Computed values

Q: What does r²SCAN with a full core hole give for an O atom (neighbours Ga at 1.91 Å (which has 4 O), Zn at 1.98 Å (4 O), Zn at 2.06 Å (4 O), In at 2.27 Å (5 O); 2.33 Å from the defect) at an O vacancy (charge +2; the missing O was bonded to 1 Ga and 2 Zn; nearest metals Zn at 2.2 Å, Ga at 2.3 Å, Zn at 2.5 Å, Zn at 3.1 Å and Ga at 3.7 Å) in amorphous InGaZnO4 of low density (5.53 g/cm³) (1 eV broadening, energy scale calibrated to ZnO's measured peak) (remark: not checked against measurements; a learned potential made the glass)?
A: The O K-edge absorption cross section at the 1st of 2 peaks is 1.48 Mb and the O K-edge XAS peak cross-section (peak 2 of 2) is 0.37 Mb.